Computed values

formula, space group, case, functional, remark, result
D03 AlCu3, -, "Si incorporated on the Al sublattice, 1 in every 8 substituted", r2SCAN+SOC, doubtful, substitution energy 0.6 eV
MnFeAl2, Cmcm, "(110) surface, 4.1 Å film", GGA-PBEsol, -, density of states within about 0.2 eV of the Fermi level 0.684 states/eV per atom; spin polarisation near the Fermi level -29.25 %; largest spin moment on one atom 2.854 μB
TaCoP, Pnma, -, r2SCAN meta-GGA, -, formation energy -0.8 eV per atom
InGaPSb, Pmm2, "(100) surface, 18.9 Å film", r2SCAN+rVV10, -, electron affinity 4.2 eV
SrMnP, P4/nmm, "neutral O interstitial, 24-atom cell, from the pure elements", HSE06 hybrid DFT, doubtful: it includes the strain energy of another functional's geometry, formation energy -4.7 eV
CoPtCu2, I4/mmm, "(100) surface, 5.5 Å film", GGA-PBEsol, -, net magnetic moment 0.5 μB per atom
W3Nb2Si3C8, "P3m1, trigonal", -, HSE06 hybrid DFT, -, formation energy 0.3 eV per atom
InPd2Sb, "P2_1/c, monoclinic", "(001) face, 9.2 Å slab", HSE06 hybrid DFT, -, calculated band gap 0.0 eV
CsPbInCl6, P312, "Al substituting for Pb, 1 in 6", PBE0, -, calculated widest gap near the Fermi level 3.419 eV; net spin moment of the cell 1 μB; largest spin moment on one atom 0.148 μB
AlPdPt, "Pnma, orthorhombic", "neutral Al vacancy, 24-atom simulation cell, with respect to the elemental phases", rev-vdW-DF2, doubtful: it includes the strain energy of another functional's geometry, formation energy 3.2 eV
GaCu2Zr, "Fm-3m, cubic", "Al incorporated on the Ga sublattice, 1 in every 8 substituted", r2SCAN+D3(BJ)-ATM, -, density of states within about 0.4 eV of the Fermi level 0.283 states/eV per atom
V3BaO8, "P2_1/m, monoclinic", "S incorporated on the O sublattice (site 3 of 6), 1 in every 32 substituted", r2SCAN meta-GGA, -, lattice constant a 7.587 Å; lattice constant b 5.542 Å; lattice constant c 8.389 Å; mean distance from the doped site to its 2 nearest neighbours 2.179 Å; change in volume per atom 3.571 %